Simulation summary

* FrP3O8 (P-3, no. 147): r2SCAN+SOC VB spin splitting 0.00 meV, valence-band spin-splitting coefficient α 0.00 eV Å, spin-splitting energy ΔE (CB) 0.00 meV, SOC-induced spin-splitting parameter α (conduction band) 0.00 eV Å
* BaAgInTe3 (P21/m): r2SCAN+SOC VB spin splitting 0.00 meV, valence-band spin-splitting coefficient α 0.00 eV Å, spin-splitting energy ΔE (CB) 0.00 meV, SOC-induced spin-splitting parameter α (conduction band) 0.00 eV Å
* CsRb2TiF7 (P4/mbm): r2SCAN+SOC VB spin splitting 0.00 meV, valence-band spin-splitting coefficient α 0.00 eV Å, spin-splitting energy ΔE (CB) 0.00 meV, SOC-induced spin-splitting parameter α (conduction band) 0.00 eV Å
* CaAgScTe3 (Cmcm): r2SCAN+SOC VB spin splitting 0.00 meV, valence-band spin-splitting coefficient α 0.00 eV Å, spin-splitting energy ΔE (CB) 0.00 meV, SOC-induced spin-splitting parameter α (conduction band) 0.00 eV Å